Simulation summary

| Crystal | Symmetry | Functional | Transverse speed of sound in a polycrystal [km/s] | Elastic Debye temperature [K] |
|---|---|---|---|---|
| BeCdSnO4 | P-42c | MACE-MPA-0 (machine-learned potential) | 2.288 | 317.9 |